DFT results

crystal	case	functional	remark	result
Ge(100)-(2×1):H with one H per dimer atom	etch step (*Ge)2GeF2 + HF(g) + NH3(g) → (*Ge)GeF3 + *GeH + NH3(g) (HF breaking the Ge-Ge back bond, with NH3 as the proton's relay; once the site has reacted with 1 HF), periodic slab with a lateral area of 1.28 nm²	HSE06-D3(BJ)//r2SCAN+rVV10 with a ωB97M-V cluster correction	r2SCAN+rVV10 missed its lab check on barriers	intrinsic activation barrier (referenced to the adsorbed reactants) 1.58 eV; relative TS energy (separated reactants = 0) 0.52 eV; reverse activation barrier with respect to the adsorbed final state 0.90 eV
α-cristobalite SiO2(101) with 4.9 single silanols per nm²	reaction O-Zr(NMe2)2(OH)* + H2O → O-Zr(NMe2)(OH)2* + HNMe2 (co-reactant's ligand exchange; following O-H* + Zr(NMe2)4 → O-Zr(NMe2)3* + HNMe2 and then O-Zr(NMe2)3* + H2O → O-Zr(NMe2)2(OH)* + HNMe2; the grafted Zr is bonded to one O and one OH of the surface), 1.63 nm² cell	r2SCAN+rVV10	this method missed its lab check on barriers; a barrierless path may exist; a lower path may exist	transition-state energy above the adsorbed reactants 0.40 eV; relative energy of the TS (separated reactants = 0) -0.45 eV; reverse activation barrier E$_{a}$,r with respect to the adsorbed products 0.89 eV; overall energy barrier including desorption (largest rise from any state to a subsequent one) 0.96 eV
Si(100)-(2×1), with one H on each dimer atom	etch step (*Si)2SiI2 + I(g) → (*Si)SiI3 + *Si• (I• breaking the Si-Si back bond; once the site has reacted with 1 HI), 1.18 nm² cell	HSE06-D3(BJ)//r2SCAN+rVV10 with a ωB97M-V cluster correction	r2SCAN+rVV10 missed its lab check on barriers; a barrierless path may exist; a structure isn't fully relaxed; its electronic state is in doubt; semilocal DFT tends to lower or remove radicals' barriers	ΔE‡ relative to the adsorbed state 0.34 eV; backward reaction barrier 0.47 eV
otherwise adsorbate-free β2(2×4) GaAs(001)	reaction AsH3(g) + Cl* → AsH2* + HCl(g) (exchange with a surface group; the molecule's H atom bonds to the surface group's Cl atom, and the rest of the molecule stays on the surface) at a surface Ga atom at the trench's edge, adjacent As-H group, surface supercell of 2.55 nm²	rev-vdW-DF2//r2SCAN+rVV10	not checked against measurements	transition-state energy relative to the adsorbed state 1.60 eV; saddle-point energy relative to the separated reactants 1.04 eV; E$_{b}$,rev referenced to the adsorbed products 0.92 eV
amorphous SiOCN with 11% H (modelled as Si40O40N18C10H14)	reaction Si-C + HCl → Si-Cl + H-C of one molecule with one Si-C bond, at one 1.98 Å bond picked for a low transition state, with the attacked Si bonded to 3 O and 1 C, and the leaving C to 2 H and 2 Si at angles of 101°, 102° and 140° to the bond	r2SCAN+rVV10	barely checked against measurements; the glass is a bond-switching model; probably about 0.2 eV too low, to judge by coupled cluster on molecules; a higher saddle may lie on the way	activation energy relative to the molecule's lowest-energy state next to the bond 0.54 eV
(0001) face of beta-Si$_{3}$N$_{4}$ bearing 6.0 chlorine atoms and 6.0 NH groups per square nanometer	etch step (*N)SiCl3 + Cl2(g) → *NCl + SiCl4(g) (Cl2 breaking the last Si-N back bond; once the site has reacted with 2 HCl), periodic slab with a lateral area of 1.50 nm²	HSE06-D3(BJ)//r2SCAN+rVV10 with a ωB97M-V cluster correction	r2SCAN+rVV10 missed its lab check on barriers; a lower path may exist; includes the strain of a crowded layer	intrinsic activation barrier (referenced to the adsorbed reactants) 2.81 eV; relative TS energy (separated reactants = 0) 2.58 eV; reverse activation barrier with respect to the adsorbed final state 3.64 eV; overall energy barrier (largest increase from any state to a subsequent one, including desorption) 2.81 eV
non-crystalline ZrO$_{2}$	reaction Zr-O + H2S → Zr-SH + H-O of one molecule with one Zr-O bond, for cleavage of one 2.01 Å bond selected for a low transition-state energy, where the attacked Zr has 6 O neighbors and the departing O has 3 Zr neighbors, with angles of 99° and 151° to the bond at that O	r2SCAN on r2SCAN+rVV10 geometries	barely checked against measurements; a learned potential made the glass; other bonds change too; probably about 0.2 eV too low, to judge by coupled cluster on molecules; the search is unsure in glasses with a metal; the highest of 2 saddles; includes the molecule's move from another atom, where it may react more easily; next to no barrier is left with zero-point energy; the attacked bond doesn't fully break; a higher saddle may lie on the way	activation energy relative to the molecule's lowest-energy state next to the bond 0.03 eV
TiN(111) capped by a complete NH layer occupying the next N layer's sites	reaction N-H* + AlCl3 → N-AlCl2* + HCl (first ligand exchange), 0.93 nm² slab cell	r2SCAN+rVV10	this method missed its lab check on barriers	transition-state energy relative to the adsorbed state 0.94 eV; saddle-point energy relative to the separated reactants -1.11 eV; E$_{b}$,rev referenced to the adsorbed products 0.17 eV; overall energy barrier including desorption (largest rise from any state to a later one) 1.20 eV
β-ZrF4(100) with one added ZrF4 unit	ligand transfer F* + BCl3 → Cl* + BFCl2, which hands Cl to the added Zr atom (originally bonded to 6 F), 1.54 nm² cell	r2SCAN+rVV10	this method missed its lab check on barriers	ΔE‡ relative to the adsorbed state 0.06 eV; transition-state energy vs. reactants at infinite separation -0.34 eV; reverse barrier (from the adsorbed state) 0.34 eV
clean InP(110) surface	etch step (*F)(*P)(*PF)2InF2 → the surface without it + InF3(g) (InF3 leaving; once the site has reacted with 3 F2), lateral cell area of 1.47 nm²	rev-vdW-DF2//r2SCAN+rVV10	not checked against measurements; a lower path may exist; it's only for a move to another site; the saddle may be that of another motion	kinetic barrier 0.60 eV; reverse barrier height referenced to an intermediate 0.62 eV
dimerized Si$_{0.5}$Ge$_{0.5}$(100)-(2×1) with all dimer atoms singly capped by fluorine	etch step (*Ge)(*Si)(*SiF)GeF + HF(g) → (*Ge)(*SiF)GeF2 + *SiH (HF breaking the Ge-Si back bond), at the reacting Ge, whose initial neighbours F, Si, Si and Ge sit at 1.75, 2.40, 2.47 and 2.44 Å, with cleavage of the 2.40 Å bond, lateral cell area 1.22 nm²	RPBE//r2SCAN+rVV10	r2SCAN+rVV10 missed its lab check on barriers; one random arrangement of the alloy	intrinsic activation barrier (referenced to the adsorbed reactants) 1.76 eV; relative TS energy (separated reactants = 0) 1.63 eV; ΔE‡_rev 1.23 eV
(100) HfF$_{4}$	ligand transfer F* + CH3COOH → CH3COO* + HF, which hands CH3COO to a top Hf atom (originally bonded to 6 F), lateral cell area of 1.52 nm²	r2SCAN+rVV10	this method missed its lab check on barriers	ΔE‡ relative to the adsorbed state 1.15 eV; transition-state energy vs. reactants at infinite separation -0.76 eV; reverse barrier height referenced to the adsorbed products 0.30 eV
(10-10) face of GaN with one F adsorbed on each topmost Ga site and one H on each topmost N site	etch step *GaF + *NH + HF(g) → *GaF-F + *NH-H (HF splitting its H-F bond over GaF and NH), periodic slab with a lateral area of 0.99 nm²	RPBE//r2SCAN+rVV10	not checked against measurements	intrinsic activation barrier (referenced to the adsorbed reactants) 1.92 eV; relative TS energy (separated reactants = 0) 1.71 eV; ΔE‡_rev 0.32 eV
hydroxylated wurtzite ZnO(0001) with 5.6 bridging OH/nm²	reaction O-In(NMe2)2* + H2O → O-In(NMe2)(OH)* + HNMe2 (co-reactant's ligand exchange; following O-H* + In(NMe2)3 → O-In(NMe2)2* + HNMe2; the grafted In is bonded to one O and one OH of the surface), 1.08 nm² slab cell	rev-vdW-DF2//r2SCAN+rVV10	r2SCAN+rVV10 missed its lab check on barriers; a barrierless path may exist; the polar slab has an unscreened field; the reference surface relaxed to a lower form	activation barrier relative to an intermediate 0.16 eV; saddle-point energy relative to the separated reactants -1.00 eV; E$_{b}$,rev from an intermediate state 0.26 eV; overall energy barrier including desorption (largest rise from any state to a later one) 1.40 eV
InP(110) surface without adsorbates	reaction Te (adatom) + P (top layer) → Te (top layer) + P (adatom) (an adatom's exchange into the top layer), 1.47 nm² slab cell	rev-vdW-DF2//r2SCAN+rVV10	not checked against measurements	ΔE‡ 0.90 eV; backward reaction barrier 0.69 eV
pristine GaSb(110)	etch step NF3(g) → F (on 1 Ga) + NF2 (on 1 Sb) (NF3 breaking its N-F bond), periodic slab with a lateral area of 1.58 nm²	HSE06-D3(BJ)//r2SCAN+rVV10	not checked against measurements	intrinsic activation barrier (referenced to the adsorbed reactants) 0.28 eV; relative TS energy (separated reactants = 0) 0.13 eV; ΔE‡_rev 2.09 eV; effective barrier (largest energy rise from an earlier to a later state along the pathway) 0.28 eV